Calculated properties

* diffusion of N along the Σ11 (113)[1-10] symmetric tilt GB in fcc Au: GGA-PBEsol (remark: the same calculation in r2SCAN missed its lab check) E_seg relative to the most stable bulk Au site (negative = bound) -0.50 eV